Formula  Space group  Theory  dE_g/dP [meV/GPa]  Calculated band gap volume deformation potential [eV]  Calculated direct band gap deformation potential ∂Eg,dir/∂ln V [eV]  Hydrostatic bulk modulus [GPa]
SrAg2SeS  No. 108  r2SCAN+rVV10  27.6  -1.33  -1.65  48.1